DFT results

Compound; Case; Theory; Remark; Direction-averaged optical permittivity
Tb-doped monoclinic HfO2 (P21/c) with Tb on 6.25% of cation sites and charge-compensating vacancies on 1.56% of O sites; σ = 0, single SQS configuration, Hf30Tb2O63; DFT (PBEsol); not checked against measurements; 4.88
monoclinic (P21/c) HfO2 with Y on 3.12% of the cation sites and H on 1.56% of the anion sites; stress-free, one quasi-random Hf31YO63H cell; DFT (PBEsol); not checked against measurements; 4.93
Hf0.5Zr0.5O2:N,F in the polar Pca21 orthorhombic phase, 3.12% N and 3.12% F anion-site substitution; σ = 0, single SQS configuration, Hf16Zr16O60N2F2; r2SCAN+rVV10; not checked against measurements; 4.93
monoclinic (P21/c) Hf0.5Zr0.5O2 with Y on 6.25% of the cation sites and Cl on 3.12% of the anion sites; stress-free, one quasi-random Hf15Zr15Y2O62Cl2 cell; r2SCAN meta-GGA; not checked against measurements; 4.73
t-Hf0.5Zr0.5O2:Ba (P42/nmc) with 6.25% Ba on the cation sublattice and 3.12% charge-compensating V_O on the O sublattice; Hf15Zr15Ba2O62 SQS supercell, one configuration, matched to the polar phase's (111) plane at 0% biaxial strain, own lowest-energy orientation; r2SCAN meta-GGA; "not checked against measurements; the tetragonal cell is distorted, and is tetragonal only on average"; 4.80
Sc/Mo co-substituted Pca2₁ Hf0.5Zr0.5O2 (Sc on 12.5% of cation sites, Mo on 6.25% of cation sites); σ = 0, single SQS configuration, Hf13Zr13Sc4Mo2O64; r2SCAN meta-GGA; not checked against measurements; 5.04
oxygen-deficient monoclinic HfO2 (P21/c) with Y at a cation fraction of 6.25%, compensating vacancies at 1.56% of the oxygen positions and plane-by-plane dopant filling of contiguous cation planes normal to the polar cell's b axis; Hf30Y2O63 supercell, cell shape and volume relaxed to zero stress; HSE06 hybrid DFT; not checked against measurements; 4.21
oxygen-deficient monoclinic HfO2 (P21/c) with Y at a cation fraction of 12.5%, compensating vacancies at 3.12% of the oxygen positions and plane-by-plane dopant filling of contiguous cation planes normal to the polar cell's b axis; Hf28Y4O62 supercell, cell shape and volume relaxed to zero stress; HSE06 hybrid DFT; not checked against measurements; 4.15
Mg-doped monoclinic Hf0.25Zr0.75O2 (P21/c) with Mg on 3.12% of cation sites and charge-compensating vacancies on 1.56% of O sites; σ = 0, single SQS configuration, Zr24Hf7MgO63; DFT-LDA; not checked against measurements; 5.14
Hf0.75Zr0.25O2 with the monoclinic P21/c structure and 3.12% cationic substitution by Ge; σ = 0, single SQS configuration, Hf23Zr8GeO64; DFT-LDA; not checked against measurements; 5.06
t-phase HfO2 (P42/nmc) doped with 6.25% Y (cation-site basis) and 3.12% H (anion-site basis); σ = 0, single SQS configuration, Hf30Y2O62H2; DFT (PBEsol); not checked against measurements; 5.17
Li-doped monoclinic Hf0.5Zr0.5O2 (P21/c) with Li on 6.25% of cation sites and charge-compensating vacancies on 4.69% of O sites; σ = 0, single SQS configuration, Hf15Zr15Li2O61; DFT-LDA; not checked against measurements; 4.93
monoclinic (P21/c) ZrO2 with Sc on 6.25% of the cation sites and H on 3.12% of the anion sites; stress-free, one quasi-random Zr30Sc2O62H2 cell; r2SCAN+rVV10; not checked against measurements; 4.86
t-phase Hf0.5Zr0.5O2 (P42/nmc) doped with 3.12% Al (cation-site basis) and 1.56% H (anion-site basis); σ = 0, single SQS configuration, Zr16Hf15AlO63H; r2SCAN meta-GGA; "not checked against measurements; the cell is held, and may deform if free"; 4.86
La,Sc-codoped m-ZrO2 (P21/c), 3.12% La and 3.12% Sc per cation site, compensating V_O on 1.56% of O sites; σ = 0, single SQS configuration, Zr30LaScO63; HSE06 hybrid DFT; not checked against measurements; 4.47
polar Pca2₁ phase of ZrO2 with 12.5 cat.% Eu and compensating vacancies on 3.12% of O sites; σ = 0, single SQS configuration, Zr28Eu4O62; DFT-LDA; "not checked against measurements; a more distorted form of the stress-free polar phase is lower"; 5.31
Si/Ti co-substituted Pca2₁ HfO2 (Si on 6.25% of cation sites, Ti on 6.25% of cation sites); σ = 0, single SQS configuration, Hf28Si2Ti2O64; HSE06 hybrid DFT; "not checked against measurements; the polar phase is strongly distorted; the cell is held, and may deform if free"; 4.36
tetragonal P42/nmc Hf0.5Zr0.5O2 with La and P substituting 3.12% and 3.12% of the cations, respectively; σ = 0, single SQS configuration, Hf15Zr15LaPO64; HSE06 hybrid DFT; "not checked against measurements; the tetragonal cell is distorted, and is tetragonal only on average"; 4.50
polar orthorhombic (Pca21) Hf0.5Zr0.5O2 with Mg on 6.25% of the cation sites and Ta on 12.5% of the cation sites; stress-free, one quasi-random Hf13Zr13Ta4Mg2O64 cell; r2SCAN+rVV10; not checked against measurements; 4.91
tetragonal (P42/nmc) HfO2 with Na on 6.25% of the cation sites and compensating vacancies on 4.69% of the O sites; stress-free, one quasi-random Hf30Na2O61 cell; HSE06 hybrid DFT; "not checked against measurements; the tetragonal cell is distorted, and is tetragonal only on average"; 4.26
t-phase Hf0.5Zr0.5O2 (P42/nmc) doped with 12.5% Gd (cation-site basis) and 6.25% F (anion-site basis); σ = 0, single SQS configuration, Hf14Zr14Gd4O60F4; HSE06 hybrid DFT; "not checked against measurements; the tetragonal cell is distorted, and is tetragonal only on average"; 4.40
polar orthorhombic (Pca21) HfO2 with Y on 6.25% of the cation sites and W on 3.12% of the cation sites; stress-free, one quasi-random Hf29Y2WO64 cell; r2SCAN meta-GGA; not checked against measurements; 4.74
Y- and F-doped o-Hf0.5Zr0.5O2 (Pca2₁), Y on 12.5% of cation sites and F on 6.25% of anion sites; σ = 0, single SQS configuration, Hf14Zr14Y4O60F4; r2SCAN meta-GGA; not checked against measurements; 4.62
Gd- and F-doped o-HfO2 (Pca2₁), Gd on 12.5% of cation sites and F on 6.25% of anion sites; σ = 0, single SQS configuration, Hf28Gd4O60F4; DFT (PBEsol); not checked against measurements; 4.92